With r2SCAN+rVV10, we obtain for BaIrBi2 (space group Cmcm) a volume-specific absorption cross-section σ$_{abs}$/V of a small sphere in H₂O (400–700 nm) of 19 μm²/μm³ and a volume-specific absorption cross-section σ$_{abs}$/V of a small sphere in H₂O (700–1350 nm) of 8.0 μm²/μm³. Calculations on SnSr$_2$GeN (space group P2$_1$/m, No. 11) with r2SCAN+rVV10 yield a number of electrons in occupied 4p states per Ge atom of 2.7, a centroid of the occupied Ge 4p PDOS (E$_F$ = 0) of -3.54 eV, a number of electrons in occupied 2p states per N atom of 4.5 and a centroid of the occupied N 2p PDOS (E$_F$ = 0) of -3.21 eV.